PET-OMat-S+D3(BJ) (machine-learned potential) run on tetragonal MgCdGe2P4 (#82) finished: bulk modulus = 71 GPa
HSE06 run on rhombohedral Ti2GeC (#160) finished: density of states within about 0.2 eV of the Fermi level = 0.321 states/eV per atom, mean Fermi velocity = 6.271 10⁵ m/s